| compound | theory | result |
|---|---|---|
| SiFN(CH₃)₂ adsorbed on Ni-terminated δ-Ni₂Si(100) (axes b < a < c) | rev-vdW-DF2 | shortest N-Ni distance (adsorbate N, surface Ni) 2.04 Å; shortest Si-Ni distance (adsorbate Si, surface Ni) 2.18 Å; d(C–N) in the adsorbate 1.48 Å; d(N–Si) in the adsorbate 1.80 Å; d(Si–F) in the adsorbate 1.63 Å |
| Ni(111) with adsorbed CH₃CH(CH₃)NCHCO | rev-vdW-DF2 | shortest N-Ni distance (adsorbate N, surface Ni) 1.93 Å; shortest C-Ni distance (adsorbate C, surface Ni) 1.95 Å; shortest O-Ni distance (adsorbate O, surface Ni) 1.95 Å; longest C-C bond length in the adsorbate 1.52 Å; longest carbon-nitrogen bond length in the adsorbate 1.48 Å; d(C–O) in the adsorbate 1.30 Å |